{"formula": "SrPtSi2", "sg": "R-3m", "xc": "DFT-PBEsol", "B0 [GPa]": 88}
{"formula": "GaAl3N4", "sg": "R-3m", "case": "+1.5% uniaxial strain along [1-100]", "xc": "PET-OMat-S (machine-learned potential)", "average lattice thermal conductivity at 300 K [W m⁻¹ K⁻¹]": 13.37, "300 K lattice thermal conductivity (LTC) transverse to the c axis [W m⁻¹ K⁻¹]": 15.97, "c-axis lattice thermal conductivity at 300 K [W m⁻¹ K⁻¹]": 8.171, "average κL at 300 K (isotopically pure) [W m⁻¹ K⁻¹]": 13.42}
{"formula": "Ti4V4C3N", "sg": "I4mm", "xc": "hybrid DFT (HSE06)", "formation energy from the elements [eV atom⁻¹]": -0.87}
{"formula": "Ca3CdF8", "sg": "Pm-3m", "xc": "WC", "V/N [A^3/atom]": 13.3}
{"formula": "SrPtAuIn", "sg": "R3m", "xc": "DFT-PBEsol", "formation energy from the elements [eV atom⁻¹]": -0.61}
{"formula": "CaC2N2Se2", "sg": "C2/c", "xc": "r2SCAN+SOC", "formation energy from the elements [eV atom⁻¹]": -0.40}
{"formula": "Sr2Au3Ge", "sg": "R-3m", "xc": "MACE-MPA-0 (machine-learned potential)", "remark": "without LO-TO splitting", "top zone-centre optical mode [cm^-1]": 119}
{"formula": "WPtRh", "sg": "I4mm", "xc": "DFT (r2SCAN)", "formation energy from the elements [eV atom⁻¹]": -0.25}
{"formula": "NbRu3", "sg": "Pmm2", "xc": "optB88-vdW", "formation energy from the elements [eV atom⁻¹]": -0.06}
{"formula": "WNi3Ga2", "sg": "P4/mmm", "xc": "hybrid DFT (HSE06)", "DOS near EF (about ±0.2 eV) [states/eV per atom]": 0.419}
{"formula": "MgLaAgAu", "sg": "R3m", "xc": "DFT-PBEsol", "remark": "without LO-TO splitting", "top zone-centre optical mode [cm^-1]": 242}
{"formula": "WAs2", "sg": "C2/m", "case": "[010] axis strained uniaxially by +2%", "xc": "DFT-PBEsol", "V/N [A^3/atom]": 16.9}